Calculated properties

Calculations on ZrSeTe (space group P21/m) (at 2 GPa) with LDA yield a calculated VBM–CBM gap of 0.00 eV.
With B3PW91, we obtain for InN (space group No. 136) (ε_biax = -0.5% in the (001) plane) a calculated Eg (direct) of 1.136 eV. When unstrained InN (P63mc) is measured, the band gap is 0.7 eV (approximate).
Calculations on VCr2CdO6 (space group No. 146) with r2SCAN (remark: doubtful: the cells may differ in a second way, such as a distortion that only some of them made, so their differences needn't come from the stated change) yield a mean nearest-neighbour distance of 1.959 Å and a shortest center-to-vertex distance in the O coordination polyhedron of 1.915 Å.
With HSE06, we obtain for HfBi2PbO6 (space group No. 146) a calculated Eg (direct) of 3.574 eV and a median of the energy distribution of optical transitions of 7.375 eV.
With PET-OMat-S (machine-learned potential), we obtain for Ga2GeN (space group No. 194) a mean atomic volume of 14.7 Å³ per atom.
With r2SCAN, we obtain for V3Ni2GeSi4 (space group Amm2) a formation enthalpy of -0.30 eV/atom.
With PBEsol, we obtain for W2NiLa2Sr2O12 (space group No. 166) (at p = 10 GPa) a mean atomic volume of 11.6 Å³ per atom.
Calculations on Ag4CoY5 (space group No. 123) with r2SCAN yield an a-axis length of 3.552 Å, a c lattice constant of 18.23 Å, a crystal density of 6.753 g cm⁻³ and a mean nearest-neighbour distance of 3.087 Å.
Calculations on Pt2TaS6 (space group C2/m) (on the lattice of Zr2TaS6) with r2SCAN yield a density of states within about 0.2 eV of the Fermi energy of 0.526 states/eV per atom.
Calculations on Sn3Au4Sb (space group No. 139) with LDA yield a density of states within about 0.2 eV of the Fermi energy of 0.449 states/eV per atom.
Calculations on Mo6Ru7 (space group R-3m) (on the lattice of Mo6Co7) with PBEsol yield a density of states within about 0.4 eV of the Fermi energy of 0.867 states/eV per atom.
Calculations on Hf3SiO (space group No. 63) with PBEsol yield a formation enthalpy of -1.50 eV/atom.